Within r2SCAN+rVV10, Bi3GaBa2 in Pmm2 is found to have a small-sphere absorption in water over the 400–700 nm range of 13 μm²/μm³ and a small-sphere absorption in water over the 700–1350 nm range of 8.0 μm²/μm³.
Within r2SCAN+rVV10, SnCaS2F in P4/nmm is found to have a small-sphere absorption in water over the 400–700 nm range of 9.6 μm²/μm³ and a small-sphere absorption in water over the 700–1350 nm range of 23 μm²/μm³.
Au10LaBa in Pmmm was studied in r²SCAN, where its small-sphere absorption in water over the 400–700 nm range equals 27 μm²/μm³ and its small-sphere absorption in water over the 700–1350 nm range equals 6.0 μm²/μm³.
Ru4SmB4 in I4_1/acd was studied in r²SCAN, where its small-sphere absorption in water over the 400–700 nm range equals 12 μm²/μm³ and its small-sphere absorption in water over the 700–1350 nm range equals 3.4 μm²/μm³.
In12ScY3 in P4/mmm was studied in r²SCAN, where its small-sphere absorption in water over the 400–700 nm range equals 13 μm²/μm³ and its small-sphere absorption in water over the 700–1350 nm range equals 3.5 μm²/μm³.
Zn2IrZr in Pmmn was studied in r²SCAN, where its small-sphere absorption in water over the 400–700 nm range equals 11 μm²/μm³ and its small-sphere absorption in water over the 700–1350 nm range equals 4.3 μm²/μm³.
Within r²SCAN, Ga3MgY in I-4m2 is found to have a small-sphere absorption in water over the 400–700 nm range of 12 μm²/μm³ and a small-sphere absorption in water over the 700–1350 nm range of 5.0 μm²/μm³.
Within r2SCAN+rVV10, SrSb3 in C2/m is found to have a small-sphere absorption in water over the 400–700 nm range of 9.4 μm²/μm³ and a small-sphere absorption in water over the 700–1350 nm range of 2.8 μm²/μm³.
SnSc4Te3 in I4/mmm was studied in r2SCAN+rVV10, where its small-sphere absorption in water over the 400–700 nm range equals 17 μm²/μm³ and its small-sphere absorption in water over the 700–1350 nm range equals 9.9 μm²/μm³.
Au8Sb in I4/mmm was studied in r²SCAN, where its small-sphere absorption in water over the 400–700 nm range equals 22 μm²/μm³ and its small-sphere absorption in water over the 700–1350 nm range equals 2.5 μm²/μm³.
Within r²SCAN, FeMoTi2 in P4/mmm is found to have a small-sphere absorption in water over the 400–700 nm range of 12 μm²/μm³ and a small-sphere absorption in water over the 700–1350 nm range of 4.1 μm²/μm³.
Within r²SCAN, Ga4Rh5W in P4/mmm is found to have a small-sphere absorption in water over the 400–700 nm range of 14 μm²/μm³ and a small-sphere absorption in water over the 700–1350 nm range of 4.6 μm²/μm³.